{"compound": "Bi2Te3 (bismuth(III) telluride)", "space_group": "R-3m, no. 166", "system": "2D form, 2 layers", "method": "PBE+D3", "EA [eV]": 4.60, "experimental value": "Bi2Te3 (R-3m): electron affinity = 5.2 eV"}